Simulation summary

S interstitial at the asymmetric Σ75 (3 -4 0)/(2 -11 10) grain boundary in bcc Mo (52.2°), site 49 of 93, sorted from most to least stable with an ML potential, 0.67 solute atoms nm⁻²; r2SCAN; shortest S-Mo distance: 2.34 Å; Bader charge of the S solute: -1.19 e; Voronoi volume of the S solute: 14.1 Å³
RhCl(CO)2* → Rh(CO)2* + Cl* (MnP-type RhSi(011), b < a < c, Si-terminated, precovered with 12.6 Si nm⁻²), supercell area of 1.58 nm²; harmonic transition-state theory on r2SCAN+rVV10//rev-vdW-DF2 (remark: the same calculation in rev-vdW-DF2 missed its lab check on clean surfaces' barriers; the surface itself rearranges; an adsorbed state may be short-lived; it may split as it lands; the saddle has no imaginary mode on a rigid slab; the search may have missed a lower arrangement of the layer; the saddle is mainly another motion than the bond's breaking; may be too fast, as any rise to the separated fragments isn't counted); log10 of the forward rate constant in s⁻¹ (200 °C): 7.9; log10 of the forward rate constant in s⁻¹ (300 °C): 8.7; log10 of the forward rate constant in s⁻¹ (400 °C): 9.3
Si3N4 [P31c], α-Si3N4-type, uniaxial tension along [2-1-10], other stresses relaxed; PBEsol; true tensile stress (at 1% tensile strain): 3.32 GPa; true tensile stress (at 2.5% tensile strain): 8.26 GPa; true tensile stress (at 5% tensile strain): 16.3 GPa; true tensile stress (at 7.5% tensile strain): 24.0 GPa; true tensile stress (at 10% tensile strain): 31.2 GPa; true tensile stress (at 12.5% tensile strain): 37.7 GPa
aqueous complexation reaction [Ge(OH)6]²⁻ + C3H6O3 = [Ge(C3H4O3)(OH)4]²⁻ + 2 H2O, ligand, in any protonation state: L-lactate; LC-ωPBE-D3(BJ)/SMD//B3LYP-D4 with no outer waters (remark: not checked against measurements, and ωB97M-V/SMD's mean absolute error on binding constants is 9.3 log units); log10 of the equilibrium constant at 25 °C: 15.4
gaseous SnF2(OH)2, name: difluorodihydroxotin; G0W0@ωB97X-D3(BJ)//ωB97X-D3(BJ) (remark: not checked against measurements); binding energy of occupied level 2 (counted from the highest, with levels of like energy grouped): 13.8 eV; binding energy of occupied level 3 (counted from the highest, with levels of like energy grouped): 15.0 eV; binding energy of occupied level 4 (counted from the highest, with levels of like energy grouped): 15.5 eV; binding energy of occupied level 5 (counted from the highest, with levels of like energy grouped): 16.1 eV; binding energy of occupied level 6 (counted from the highest, with levels of like energy grouped): 17.3 eV; binding energy of occupied level 7 (counted from the highest, with levels of like energy grouped): 17.5 eV
wurtzite ZnO, point defect C_i, net charge +1, 1 unpaired e⁻, 1E20 defects/cc, free-carrier scattering omitted; r2SCAN + T-matrix and Boltzmann transport (remark: this method missed its lab check on dopants that give free carriers; the defect's scattering is probably a little low; leaves out scattering by the defect's spin or reorientation; the longest shear waves are probably too slow; rough, as an atom is too loosely held to be harmonic); mean phonon-defect scattering rate (0.5 THz): 0.084 ns⁻¹; mean phonon-defect scattering rate (1 THz): 0.97 ns⁻¹
C [Fd-3m], S on C's site next to S on C's site, charge -2, Cs symmetry, atom: the defect's S, with 7 C and 1 S as neighbours; PBEsol at r2SCAN's lattice; single-atom (Einstein) wavenumber (stiffest axis, with all other atoms held, 96-site cell, one k-point): 770 cm-1
a-InGaZnO (In:Ga:Zn = 2:3:1), In atom (neighbours O at 2.11, 2.13, 2.14, 2.18 and 2.23 Å; nearest metal Ga at 2.95 Å; 4.95 Å from the defect) at an O vacancy with one H 2.3 Å away (charge 0; as H on metal; the missing O was bonded to 2 Ga and 1 Zn; the metals nearest to the vacant site are Ga at 1.6 Å, Zn at 2.6 Å, Ga at 2.9 Å, Zn at 3.4 Å and Ga at 3.4 Å); r2SCAN (remark: a learned potential made the glass; this form is never the stable one in HSE06); net s spin on the atom (in its PAW sphere): 0.009 electrons; net p spin on the atom (in its PAW sphere): 0.004 electrons; net d spin on the atom (in its PAW sphere): 0.001 electrons
cluster of 5 Mn atoms on Ag(111), minimum-energy surface-parallel geometry; r2SCAN+rVV10; shortest Mn-Mn distance within the cluster: 2.69 Å; shortest distance to a surface Ag atom: 2.69 Å; net Bader charge on the cluster: 1.78 e; net Hirshfeld spin moment on the cluster: 4.5 μB; adhesion energy against the free cluster frozen in this shape (positive if bound): 7.91 eV
the reaction SiH2Cl2* → SiH2Cl* + Cl* on Si-terminated IrSi(011) (axes b < a < c) precovered with 4.4 PF3 per nm², 1.57 nm² cell; RPBE//rev-vdW-DF2 (remark: the reactant is unbound in this method, so this means little); activation barrier from the adsorbed reactant: 1.98 eV
reaction Co(tmeda)Cl2* + Si* → Co(tmeda)Cl* + SiCl* on Co/Si-terminated CoSi2(110), tmeda: tetramethylethylenediamine; RPBE//rev-vdW-DF2; activation barrier from the separately adsorbed reactants: 0.33 eV
reaction Ru(Me-amd)2(CO)2* → Ru(Me-amd)2(CO)* + CO* on Al-terminated RuAl(100) precovered with 1.9 Me-amd per nm², 1.61 nm² cell, Me-amd: N,N'-dimethylacetamidinate; optB88-vdW//rev-vdW-DF2 (remark: the same calculation in rev-vdW-DF2 missed its lab check on clean surfaces' barriers; any barrier to entering the layer is left out; DFT didn't follow the whole path); energy of the transition state relative to the gas-phase reactant: -1.46 eV